VTaSe$_{4}$ (space group Cmmm), uniaxially strained by +1.5% along [001], zero transverse strain by CHGNet 0.3.0 (machine-learned potential) → energy difference ΔE with respect to the unstrained lattice 0.954 meV atom⁻¹, uniaxial stress (tension positive) 0.985 GPa